Calculations on CuGaSiO₄ (Cc, monoclinic) with SevenNet-l3i5 (machine-learned potential) (remark: doubtful: it relaxed to a cell whose proportions differ from the given one's by over 8%) yield a volume of 11.7 Å³ per atom.